DFT results

* the aqueous cleavage of the Si-O bond of Si(OH)3-OGe(OH)3 (a cluster model of SiGe's oxide) by acid hydrolysis with H3O⁺, 3 further explicit waters, etchant at 1 mol/L, associative path: ωB97M-V/SMD//B3LYP-D4 (remark: this method missed its lab check; probably too high, as the hydronium must stay beside the bond) electronic energy change on forming the reactant complex from the isolated reactants -58.9 kJ/mol, TS1 electronic energy relative to infinitely separated reactants (Si-O bond forming, H transferring) -0.4 kJ/mol, electronic energy of intermediate 1 (adduct) referenced to the infinitely separated reactants -4.0 kJ/mol, electronic energy of TS2 (H transfer) relative to the separated reactants 9.6 kJ/mol, ΔE_elec of INT2 (adduct) vs. separated reactants -5.4 kJ/mol, electronic energy change from the separated reactants to transition state 3 (Si-O bond dissociation) 2.6 kJ/mol
* Si–Si bond oxidation in SiH(SiH3)2-SiH3 (Si cluster model) by aqueous HO2⁻, stepwise oxidation mechanism, 3 additional explicit waters, etchant concentration 1 mol/L: ωB97M-V/SMD//B3LYP-D4 (remark: this method missed its lab check) electronic energy change on forming the reactant complex from the isolated reactants -34.1 kJ/mol, electronic energy of transition state 1 (silicon–oxygen bond formation) referenced to the infinitely separated reactants -26.6 kJ/mol, electronic energy of the intermediate relative to the separated reactants (with the bond whole) -42.7 kJ/mol, electronic energy of the second transition state relative to the separated reactants (Si-O forms, Si-Si breaks, O-O breaks and H transfer) -12.6 kJ/mol, electronic energy of the product complex relative to the isolated reactants -538.5 kJ/mol
* the aqueous cleavage of the Y-O bond of Y(OH)F(H2O)-OY(OH)2(H2O) (a cluster model of Y2O3) by H2O2 (keeping its O-O bond), 3 further explicit waters, etchant at 1 mol/L, a path on which the metal first binds the new group: ωB97M-V/SMD//B3LYP-D4 (remark: this method missed its lab check; includes the metal's uptake of water; the metal may hold too few waters; forms with a further bridge, which can be much lower, were left out) electronic energy change on forming the reactant complex from the isolated reactants -140.3 kJ/mol, TS1 electronic energy relative to infinitely separated reactants (Y-O bond forming, H transferring) -121.8 kJ/mol, electronic energy, with respect to the isolated reactants, of the intermediate with the bond unbroken and a new group other than H2O bound to the metal centre -174.4 kJ/mol, Eel(TS2, Y–O cleavage) − Eel(separated reactants) -129.4 kJ/mol, electronic energy of the product complex relative to the isolated reactants -138.0 kJ/mol
* Si-Si scission by HF(aq) (Si model cluster: Si(OH)3-SiH3), associative attack at 1 molar etchant, with 2 more water molecules included explicitly: ωB97M-V/SMD//B3LYP-D4 (remark: this method missed its lab check) electronic energy change on forming the reactant complex from the isolated reactants -33.5 kJ/mol, ΔE_elec of TS1 (Si–F formation, 2 H transfers) vs. separated reactants -5.4 kJ/mol, E_elec rel. to isolated reactants (INT, adduct) -16.0 kJ/mol, electronic energy of the second transition state relative to the separated reactants (Si-Si breaks and 2 H transfers) 28.5 kJ/mol, electronic energy of the product complex relative to the isolated reactants -168.9 kJ/mol
* aqueous-phase reaction of H2O with Si(OH)F2-SiH3 (Si cluster model) that breaks the Si-Si bond, associative reaction in pure water with 3 more waters included explicitly: ωB97M-V/SMD//B3LYP-D4 (remark: this method missed its lab check) electronic energy change on forming the reactant complex from the isolated reactants -30.2 kJ/mol, ΔE_elec of TS1 (Si–O formation, 2 H transfers) vs. separated reactants 3.8 kJ/mol, E_elec rel. to isolated reactants (INT, adduct) -29.6 kJ/mol, electronic energy of the second transition state relative to the separated reactants (Si-Si breaks and 3 H transfers) 48.8 kJ/mol, electronic energy of the product complex relative to the isolated reactants -142.6 kJ/mol
* acidic hydrolysis of Si(OSiH3)2(NH2)-OSiH3 (a SiON cluster model) at the Si-O bond by H3O⁺ in aqueous solution, associative attack at 1 molar etchant, with 3 more water molecules included explicitly: ωB97M-V/SMD//B3LYP-D4 (remark: this method missed its lab check) electronic energy change on forming the reactant complex from the isolated reactants -62.5 kJ/mol, electronic energy of transition state 1 (silicon–oxygen bond formation) referenced to the infinitely separated reactants -61.5 kJ/mol, electronic energy of intermediate 1 (adduct) referenced to the infinitely separated reactants -76.2 kJ/mol, electronic energy of TS2 (H transfer) relative to the separated reactants -61.4 kJ/mol, ΔE_elec of INT2 (adduct) vs. separated reactants -75.3 kJ/mol, TS3 electronic energy (H transfer, vs. free reactants) -58.9 kJ/mol
* Si-Sn bond oxidation in an aqueous medium with HO2⁻ as the oxidant (SiGeSn represented by a SiF3-SnH3 cluster), stepwise oxidation mechanism, 3 additional explicit waters, etchant concentration 1 mol/L: ωB97M-V/SMD//B3LYP-D4 (remark: this method missed its lab check) electronic energy change on forming the reactant complex from the isolated reactants -32.2 kJ/mol, TS1 electronic energy relative to infinitely separated reactants (Si-O bond forming, H transferring) -30.5 kJ/mol, electronic energy of intermediate 1 (adduct) referenced to the infinitely separated reactants -128.2 kJ/mol, Eel(TS2, Si–Sn cleavage) − Eel(separated reactants) -98.1 kJ/mol, relative electronic energy of the second intermediate (bond cleaved, new group at the center, separated reactants set to zero) -116.0 kJ/mol, electronic energy of the third intermediate relative to the separated reactants (with the bond broken and a new group on the center) -112.9 kJ/mol
* water-induced Ga–O bond scission in aqueous Ga(OH)F(H2O)-OGa(OH)2(H2O) (a molecular model of Ga2O3), hydrolysis in pure water, 3 additional explicit water molecules: ωB97M-V/SMD//B3LYP-D4 (remark: this method missed its lab check; includes the metal's uptake of water; the metal may hold too few waters; forms with a further bridge, which can be much lower, were left out) electronic energy change on forming the reactant complex from the isolated reactants -72.9 kJ/mol, relative electronic energy of the Ga–O cleavage transition state (separated reactants as zero) -49.8 kJ/mol, electronic energy of the product complex relative to the isolated reactants -61.1 kJ/mol
* aqueous-phase Si–N bond breaking by HF in silicon nitride modeled by the Si(NH2)2(OH)-NHSiH3 cluster, associative attack at 1 molar etchant, with 3 more water molecules included explicitly: ωB97M-V/SMD//B3LYP-D4 (remark: this method missed its lab check) electronic energy change on forming the reactant complex from the isolated reactants -65.5 kJ/mol, electronic energy of transition state 1 (silicon–oxygen bond formation) referenced to the infinitely separated reactants -49.4 kJ/mol, electronic energy of intermediate 1 (adduct) referenced to the infinitely separated reactants -73.7 kJ/mol, electronic energy of TS2 (H transfer) relative to the separated reactants -72.5 kJ/mol, ΔE_elec of INT2 (adduct) vs. separated reactants -77.6 kJ/mol, ΔE(TS3) vs. separated reactants (3 H transfers) -51.9 kJ/mol
* the aqueous cleavage of the Si-O bond of Si(OH)3-OSO2OH (a cluster model of SiO2 in sulfuric acid) by water, 3 further explicit waters, in pure water, associative path: ωB97M-V/SMD//B3LYP-D4 (remark: this method missed its lab check) electronic energy change on forming the reactant complex from the isolated reactants -95.8 kJ/mol, electronic energy of transition state 1 (silicon–oxygen bond formation) referenced to the infinitely separated reactants -75.6 kJ/mol, E_elec rel. to isolated reactants (INT, adduct) -81.9 kJ/mol, relative electronic energy of transition state 2 (Si-O scission and H transfer, separated reactants as zero) -54.2 kJ/mol, electronic energy of the product complex relative to the isolated reactants -109.1 kJ/mol
* aqueous cleavage of the Si-O bond of Si(CH3)3-OSiH3 (a cluster model of a low-k organosilicate) by water (helped by acetic acid), direct mechanism with no adduct intermediate, 3 additional explicit waters, etchant concentration 1 mol/L: ωB97M-V/SMD//B3LYP-D4 (remark: this method missed its lab check) electronic energy change on forming the reactant complex from the isolated reactants -36.4 kJ/mol, electronic energy of the transition state relative to the separated reactants (Si-O forms, Si-O breaks and H transfer) 53.4 kJ/mol, electronic energy of the product complex relative to the isolated reactants -22.3 kJ/mol
* acidic Si–O hydrolysis (cluster: Si(CH3)2(OH)-OSiH3, model for: low-k SiCOH, etchant: aq. H3O⁺), associative attack at 1 molar etchant, with 3 more water molecules included explicitly: ωB97M-V/SMD//B3LYP-D4 (remark: this method missed its lab check; probably too high, as the hydronium must stay beside the bond) electronic energy change on forming the reactant complex from the isolated reactants -38.3 kJ/mol, TS1 electronic energy relative to infinitely separated reactants (Si-O bond forming, H transferring) 30.2 kJ/mol, E_elec rel. to isolated reactants (INT, adduct) 22.8 kJ/mol, relative electronic energy of transition state 2 (Si-O scission and H transfer, separated reactants as zero) 23.3 kJ/mol, electronic energy of the product complex relative to the isolated reactants -19.3 kJ/mol
* the aqueous cleavage of the Si-Si bond of SiH-Si under the dimer of a nine-atom cage cut from Si(100) and capped with H (a cluster model of silicon) by HF2⁻, 3 further explicit waters, etchant at 1 mol/L, direct path with no adduct: ωB97M-V/SMD//B3LYP-D4 (remark: this method missed its lab check) electronic energy change on forming the reactant complex from the isolated reactants -21.3 kJ/mol, electronic energy of the first transition state relative to the separated reactants (Si-F forms and Si-Si breaks) 56.6 kJ/mol, electronic energy ΔE of the intermediate (scissile bond broken, incoming group attached to the center) with respect to the free reactants 34.1 kJ/mol, electronic energy of TS2 (2 H transfers) relative to the separated reactants 57.6 kJ/mol, electronic energy of the product complex relative to the isolated reactants -115.7 kJ/mol
* the aqueous cleavage of the Si-Si bond of Si(SiH3)2(OH)-SiH3 (a cluster model of silicon) by OH⁻, 3 further explicit waters, etchant at 1 mol/L, associative path: ωB97M-V/SMD//B3LYP-D4 (remark: this method missed its lab check) electronic energy change on forming the reactant complex from the isolated reactants -79.1 kJ/mol, TS1 electronic energy relative to infinitely separated reactants (Si-O bond forming, H transferring) -28.8 kJ/mol, electronic energy of intermediate 1 (adduct) referenced to the infinitely separated reactants -66.3 kJ/mol, electronic energy of the second transition state (Si–Si bond breaking) with respect to the isolated reactants -43.7 kJ/mol, relative electronic energy of the second intermediate (bond cleaved, new group at the center, separated reactants set to zero) -66.9 kJ/mol, TS3 electronic energy (H transfer, vs. free reactants) -53.6 kJ/mol
* aqueous cleavage of the Si-O bond of Si(OPO(OH)2)(OSiH3)2-OSiH3 (a cluster model of SiO2) by H3PO4, associative attack at 1 molar etchant, with 3 more water molecules included explicitly: ωB97M-V/SMD//B3LYP-D4 (remark: this method missed its lab check) electronic energy change on forming the reactant complex from the isolated reactants -77.7 kJ/mol, TS1 electronic energy relative to infinitely separated reactants (Si-O bond forming, H transferring) -44.7 kJ/mol, electronic energy of intermediate 1 (adduct) referenced to the infinitely separated reactants -52.1 kJ/mol, electronic energy of TS2 (H transfer) relative to the separated reactants -39.3 kJ/mol, ΔE_elec of INT2 (adduct) vs. separated reactants -41.6 kJ/mol, electronic energy of the third intermediate (an adduct) with respect to the isolated reactants -47.6 kJ/mol
* SiH3-SiH3/NH2O⁻ etch reaction (silicon cluster model, Si-Si bond breaking, aqueous), 3 further explicit waters, etchant at 1 mol/L: ωB97M-V/SMD//B3LYP-D4 (remark: this method missed its lab check) electronic energy change on forming the reactant complex from the isolated reactants -32.2 kJ/mol, electronic energy of the product complex relative to the isolated reactants -133.6 kJ/mol
* reaction Si(CH3)3-OCH2CH3 + H2O (Si–O cleavage, aq), direct reaction in pure water with 3 more waters included explicitly, no intermediate adduct: ωB97M-V/SMD//B3LYP-D4 (remark: this method missed its lab check) electronic energy change on forming the reactant complex from the isolated reactants -33.1 kJ/mol, electronic energy of the transition state relative to the separated reactants (Si-O forms, Si-O breaks and 4 H transfers) 99.1 kJ/mol, electronic energy of the product complex relative to the isolated reactants -33.1 kJ/mol
* water-induced Ti–O bond scission in aqueous Ti(OH)3-OTi(OH)3 (a molecular model of TiO2), hydrolysis in pure water, 3 additional explicit water molecules: ωB97M-V/SMD//B3LYP-D4 (remark: this method missed its lab check; includes the metal's uptake of water; the metal may hold too few waters; forms with a further bridge, which can be much lower, were left out) electronic energy change on forming the reactant complex from the isolated reactants -62.1 kJ/mol, relative electronic energy of the Ti–O cleavage transition state (separated reactants as zero) -11.7 kJ/mol, electronic energy of the product complex relative to the isolated reactants -26.0 kJ/mol
* HF-induced Si–C bond rupture in Si(CH2SiH3)F2-CH2SiH3 (a molecular model of SiC or SiCO) in aqueous media, associative attack at 1 molar etchant, with 3 more water molecules included explicitly: ωB97M-V/SMD//B3LYP-D4 (remark: this method missed its lab check) electronic energy change on forming the reactant complex from the isolated reactants -20.3 kJ/mol, TS1 electronic energy relative to infinitely separated reactants (Si-F bond forming, H transferring) -7.8 kJ/mol, E_elec rel. to isolated reactants (INT, adduct) -20.4 kJ/mol, ΔEel(TS2, Si–C cleavage + 2 H transfers) vs. separated reactants 102.7 kJ/mol, electronic energy of the product complex relative to the isolated reactants -107.3 kJ/mol
* NH3-assisted hydrolysis of the Si–N bond in the silicon nitride cluster model Si(NH2)3-NHSiH3 in aqueous solution, associative attack at 1 molar etchant, with 3 more water molecules included explicitly: ωB97M-V/SMD//B3LYP-D4 (remark: this method missed its lab check) electronic energy change on forming the reactant complex from the isolated reactants -45.6 kJ/mol, TS1 electronic energy relative to infinitely separated reactants (Si-O bond forming, H transferring) -5.3 kJ/mol, E_elec rel. to isolated reactants (INT, adduct) -18.5 kJ/mol, relative electronic energy of transition state 2 (Si-N scission and H transfer, separated reactants as zero) 8.8 kJ/mol, electronic energy of the product complex relative to the isolated reactants -99.3 kJ/mol
* the aqueous cleavage of the Si-O bond of SiF3-OSi(OH)3 (a cluster model of SiO2) by H2SO4, 3 further explicit waters, etchant at 1 mol/L, its parts already together, associative path: ωB97M-V/SMD//B3LYP-D4 (remark: this method missed its lab check) electronic energy change on forming the reactant complex from the isolated reactants -61.2 kJ/mol, electronic energy of intermediate 1 (adduct) referenced to the infinitely separated reactants -50.0 kJ/mol, electronic energy of TS2 (Si–O bond formation) relative to separated reactants -29.3 kJ/mol, ΔE_elec of INT2 (adduct) vs. separated reactants -45.4 kJ/mol, TS3 electronic energy (H transfer, vs. free reactants) -28.6 kJ/mol, electronic energy of the third intermediate (an adduct) with respect to the isolated reactants -36.9 kJ/mol
* Si-C bond breaking by HF2⁻ in the water-solvated Si(OSiH3)(OH)2-CH3 cluster model of a low-permittivity organosilicate, associative attack at 1 molar etchant, with 3 more water molecules included explicitly: ωB97M-V/SMD//B3LYP-D4 (remark: this method missed its lab check) electronic energy change on forming the reactant complex from the isolated reactants -51.4 kJ/mol, TS1 electronic energy relative to infinitely separated reactants (Si-F bond forming, H transferring) 29.3 kJ/mol, E_elec rel. to isolated reactants (INT, adduct) -23.4 kJ/mol, relative electronic energy of transition state 2 (Si-C scission and H transfer, separated reactants as zero) 99.1 kJ/mol, electronic energy of the product complex relative to the isolated reactants -143.7 kJ/mol
* wet-etch step in which aqueous F⁻ breaks the Ge-Si bond of the SiGe cluster model GeH(SiH3)2-SiH3, direct mechanism with no adduct intermediate, 3 additional explicit waters, etchant concentration 1 mol/L: ωB97M-V/SMD//B3LYP-D4 (remark: this method missed its lab check) electronic energy change on forming the reactant complex from the isolated reactants -23.7 kJ/mol, electronic energy of the first transition state relative to the separated reactants (Ge-F forms, Ge-O forms and Ge-Si breaks) 114.0 kJ/mol, electronic energy ΔE of the intermediate (scissile bond broken, incoming group attached to the center) with respect to the free reactants 105.9 kJ/mol, electronic energy of TS2 (H transfer) relative to the separated reactants 127.3 kJ/mol, electronic energy of the product complex relative to the isolated reactants 7.6 kJ/mol
* cleavage by aqueous H3PO4 of the Ti–N bond in a Ti(OH)3-NHTi(OH)3 cluster modeling the oxidized surface of titanium nitride, 1 M etchant, 3 more waters treated explicitly, bond from the metal to the incoming group forms first: ωB97M-V/SMD//B3LYP-D4 (remark: this method missed its lab check; includes the metal's uptake of water; the metal may hold too few waters; forms with a further bridge, which can be much lower, were left out) electronic energy change on forming the reactant complex from the isolated reactants -89.1 kJ/mol, electronic energy of transition state 1 (titanium–oxygen bond formation) referenced to the infinitely separated reactants -88.4 kJ/mol, electronic energy, with respect to the isolated reactants, of the intermediate with the bond unbroken and a new group other than H2O bound to the metal centre -153.1 kJ/mol, Eel(TS2, Ti–N cleavage) − Eel(separated reactants) -90.1 kJ/mol, electronic energy of the product complex relative to the isolated reactants -142.6 kJ/mol